Calculated properties

In₂GaP₃ (space group P3m1), zinc on the indium site (Zn(In)) (site 2 of 2), substitution level 1/8 by LDA (remark: doubtful: it includes the strain energy of another functional's geometry) => substitution energy E_sub 0.4 eV
Hf₃SnSi₂Ge₂O₁₆ (space group Pmm2) by mBJ => orientationally averaged effective hole mass (harmonic average) 1.957 m0
Zr₅Te₄ (space group I4/m) by PBEsol => electronic DOS in a window of about ±0.2 eV centered on the Fermi energy 0.603 states/eV per atom
GaAlNP (space group P3m1), (11-20) surface, 5.2 Å film by RPBE => computed E_g (direct) 1.716 eV